First-principles data

At the r2SCAN+rVV10 level, a single Ru adatom on clean NiSi(010) (Pnma setting with b as the shortest axis) (remark: the thin slab distorts; the surface is metastable, as it has a lower form) shows a shortest distance to an Si atom at the most stable adsorption site of 2.29 Å, a vertical distance above the outermost atom of the clean surface, at the minimum-energy site of 0.53 Å, a Bader charge at the preferred adsorption site of -0.87 e and an unsigned Hirshfeld spin moment of the adatom in its ground-state adsorption site of 0.00 μ_B.

At the r2SCAN+rVV10 level, an isolated Mo adatom on H-terminated Si(100)-(2×1) (one H per dimer atom) shows a shortest adatom–Si bond length at the saddle point of the hop with the lowest activation energy of 2.43 Å, an adatom height at the transition state of the easiest hop, relative to the clean surface's outermost atom of -1.52 Å and an absolute Hirshfeld spin moment of the adatom at the saddle point of the easiest hop of 3.04 μ_B.